When orthorhombic perovskite calcium zirconium sulfide is calculated with r²SCAN, the minimum vertical gap Eg,dir of the model's initial r²SCAN bands is 1.54 eV.